cubic gallium phosphide, Cl on the P site (Cl(P)) / DFT (r2SCAN) / Cl local moment for q = -1 (PAW sphere) 0.03 μB